Simulation summary

1. AlSc2Sb3 (P-6m2): GGA-PBE cell volume per atom 25.3 Å³/atom
2. Al2GaLuO6 (Cm): MACE-MPA-0 (machine-learned potential) lowest q = 0 optical phonon frequency ν_opt (minus sign if imaginary) 70.72 cm^-1